Computed values

[SCAN] Al2Sc2S2F7 (I4/mmm), He interstitial defect (remark: in a cell of 26 atoms): binding energy of a single interstitial He atom = -0.12 eV, lattice volume expansion due to a single helium interstitial = 0.8 Å³
[r2SCAN] GaAsO4 (C2221), interstitial He: binding energy of a single interstitial He atom = -0.29 eV, lattice volume expansion due to a single helium interstitial = 13.9 Å³, net cell magnetic moment change ΔM for one added He atom = 0.00 Bohr magnetons
[r2SCAN] anatase-type ZrO2 (I41/amd), interstitial He: binding energy of a single interstitial He atom = -0.76 eV, lattice volume expansion due to a single helium interstitial = 1.2 Å³, net cell magnetic moment change ΔM for one added He atom = 0.00 Bohr magnetons
[r2SCAN] Ir2Ni10Y3Ca2 (Imm2), He interstitial defect (remark: in a cell of 17 atoms): binding energy of a single interstitial He atom = -0.76 eV, lattice volume expansion due to a single helium interstitial = 1.9 Å³
[r2SCAN] Ga16AuOs6Sc6 (Fm-3m), He interstitial defect: binding energy of a single interstitial He atom = -0.52 eV, lattice volume expansion due to a single helium interstitial = 4.0 Å³, net cell magnetic moment change ΔM for one added He atom = 0.00 Bohr magnetons
[r2SCAN] Zr6NaC2 (R-3m), He interstitial defect: binding energy of a single interstitial He atom = -0.89 eV, lattice volume expansion due to a single helium interstitial = 9.0 Å³, net cell magnetic moment change ΔM for one added He atom = -0.47 Bohr magnetons
[r2SCAN] Nb5TiC4 (C2/m), He interstitial defect (remark: in a cell of 20 atoms): binding energy of a single interstitial He atom = -3.05 eV, lattice volume expansion due to a single helium interstitial = 4.6 Å³
[r2SCAN] Ir2Rh5Ta4Hf2Sb7 (P1), He interstitial defect (remark: in a cell of 20 atoms): binding energy of a single interstitial He atom = -0.62 eV, lattice volume expansion due to a single helium interstitial = 2.5 Å³
[r2SCAN] Sc5CN4 (I4/m), interstitial He: binding energy of a single interstitial He atom = -3.19 eV, lattice volume expansion due to a single helium interstitial = 5.1 Å³, net cell magnetic moment change ΔM for one added He atom = 0.83 Bohr magnetons
[r2SCAN] rock-salt ZrN (Fm-3m), interstitial He: binding energy of a single interstitial He atom = -3.74 eV, lattice volume expansion due to a single helium interstitial = 5.4 Å³, net cell magnetic moment change ΔM for one added He atom = 0.00 Bohr magnetons
[r2SCAN] LuPaO4 (P4/mmm), interstitial He: binding energy of a single interstitial He atom = -0.92 eV, lattice volume expansion due to a single helium interstitial = 2.0 Å³, net cell magnetic moment change ΔM for one added He atom = 0.00 Bohr magnetons
[r2SCAN] Ta2HfO7 (C2/c), He interstitial defect: binding energy of a single interstitial He atom = -0.95 eV, lattice volume expansion due to a single helium interstitial = 7.1 Å³, net cell magnetic moment change ΔM for one added He atom = 0.00 Bohr magnetons
[r2SCAN] LaScZr2S6 (C2/m), interstitial He: binding energy of a single interstitial He atom = -0.35 eV, lattice volume expansion due to a single helium interstitial = 4.9 Å³, net cell magnetic moment change ΔM for one added He atom = 0.00 Bohr magnetons
[r2SCAN] Ge2Ta9S6 (P-62m), interstitial He: binding energy of a single interstitial He atom = -0.06 eV, lattice volume expansion due to a single helium interstitial = 1.2 Å³, net cell magnetic moment change ΔM for one added He atom = 0.00 Bohr magnetons
[r2SCAN] Ti2C (P-3m1), interstitial He: binding energy of a single interstitial He atom = -1.91 eV, lattice volume expansion due to a single helium interstitial = 4.4 Å³, net cell magnetic moment change ΔM for one added He atom = 2.53 Bohr magnetons
[r2SCAN] half-Heusler RhHfSb (F-43m), He interstitial defect (remark: in a cell of 12 atoms): binding energy of a single interstitial He atom = -1.07 eV, lattice volume expansion due to a single helium interstitial = 2.7 Å³
[r2SCAN] OsY2O6 (P42/mnm), He interstitial defect: binding energy of a single interstitial He atom = -0.82 eV, lattice volume expansion due to a single helium interstitial = -3.7 Å³, net cell magnetic moment change ΔM for one added He atom = 0.00 Bohr magnetons
[r2SCAN] ramsdellite TiO2 (Pnma), interstitial He: binding energy of a single interstitial He atom = -0.97 eV, lattice volume expansion due to a single helium interstitial = 7.4 Å³, net cell magnetic moment change ΔM for one added He atom = 0.00 Bohr magnetons
[r2SCAN] ScY2SiC (Cmcm), He interstitial defect (remark: in a cell of 40 atoms): binding energy of a single interstitial He atom = -1.24 eV, lattice volume expansion due to a single helium interstitial = 1.3 Å³
[r2SCAN] HgPt8BaSi8 (P4/m), He interstitial defect: binding energy of a single interstitial He atom = -0.25 eV, lattice volume expansion due to a single helium interstitial = 2.4 Å³, net cell magnetic moment change ΔM for one added He atom = 0.00 Bohr magnetons
[r2SCAN] PtZrGe (Pnma), He interstitial defect (remark: in a cell of 24 atoms): binding energy of a single interstitial He atom = -3.18 eV, lattice volume expansion due to a single helium interstitial = 6.6 Å³
[r2SCAN] Pd3Ge (Pnma), interstitial He (remark: in a cell of 16 atoms): binding energy of a single interstitial He atom = -2.51 eV, lattice volume expansion due to a single helium interstitial = 9.6 Å³
[r2SCAN] Zr2CN4 (P63/mmc), He interstitial defect: binding energy of a single interstitial He atom = -0.66 eV, lattice volume expansion due to a single helium interstitial = 2.0 Å³, net cell magnetic moment change ΔM for one added He atom = 0.00 Bohr magnetons
[r2SCAN] Ni3WP12 (R-3), He interstitial defect: binding energy of a single interstitial He atom = -0.20 eV, lattice volume expansion due to a single helium interstitial = 1.0 Å³, net cell magnetic moment change ΔM for one added He atom = 0.03 Bohr magnetons
[r2SCAN] TiGe2O6 (C2/c), He interstitial defect: binding energy of a single interstitial He atom = -0.31 eV, lattice volume expansion due to a single helium interstitial = 3.5 Å³, net cell magnetic moment change ΔM for one added He atom = 0.00 Bohr magnetons
[r2SCAN] Al21NiLaNa2O35 (P-1), He interstitial defect: binding energy of a single interstitial He atom = -0.27 eV, lattice volume expansion due to a single helium interstitial = 1.3 Å³, net cell magnetic moment change ΔM for one added He atom = 0.00 Bohr magnetons
[r2SCAN] MgHf3C2 (P63/mmc), interstitial He: binding energy of a single interstitial He atom = -1.52 eV, lattice volume expansion due to a single helium interstitial = 3.2 Å³, net cell magnetic moment change ΔM for one added He atom = 0.00 Bohr magnetons
[r2SCAN] Pd3Ca2O8 (R-3m), He interstitial defect (remark: in a cell of 13 atoms): binding energy of a single interstitial He atom = -0.48 eV, lattice volume expansion due to a single helium interstitial = 2.8 Å³
[r2SCAN] Zr8C5 (R-3m), He interstitial defect: binding energy of a single interstitial He atom = -2.14 eV, lattice volume expansion due to a single helium interstitial = 3.9 Å³, net cell magnetic moment change ΔM for one added He atom = 0.00 Bohr magnetons
[r2SCAN] LaAsO4 (I41/amd), interstitial He (remark: in a cell of 12 atoms): binding energy of a single interstitial He atom = -0.73 eV, lattice volume expansion due to a single helium interstitial = 2.5 Å³
[r2SCAN] Pa3Y3Ge2Si9 (Pmm2), He interstitial defect: binding energy of a single interstitial He atom = -1.02 eV, lattice volume expansion due to a single helium interstitial = 4.7 Å³, net cell magnetic moment change ΔM for one added He atom = 0.00 Bohr magnetons
[r2SCAN] Sc6C3N10 (C2/m), He interstitial defect: binding energy of a single interstitial He atom = -0.08 eV, lattice volume expansion due to a single helium interstitial = 1.0 Å³, net cell magnetic moment change ΔM for one added He atom = 0.00 Bohr magnetons